First-principles data

tetragonal W$_{5}$GeSi$_{4}$ in #123 | r2SCAN+rVV10+SOC (remark: doubtful: it includes the strain energy of another functional's geometry) | formation energy 0.26 eV/atom
monoclinic Mg$_{4}$PdAu$_{3}$Al$_{2}$ in #5 | optB86b-vdW (remark: doubtful: it includes the strain energy of another functional's geometry) | formation energy -0.52 eV/atom
cubic Sr$_{2}$RuAlO$_{6}$ in #225 | HSE06 (remark: not the ground state) | formation energy -2.41 eV/atom
orthorhombic Mn$_{3}$CoB$_{2}$ in #42 | r2SCAN+rVV10 | formation energy -0.29 eV/atom